{"formula": "low quartz (SiO2)", "case": "Li–Zr defect pair (Li_i–Zr_Si), lowest-energy structure taken separately for each charge", "xc": "r2SCAN", "remark": "not checked against measurements", "(+/0) level relative to the valence band maximum [eV]": 5.28, "∂(ε(+1/0) − E_VBM)/∂P [meV/GPa]": 124, "pressure dependence of the (+1/0) level depth below E_C, d(E_C − E_T)/dP [meV/GPa]": -31}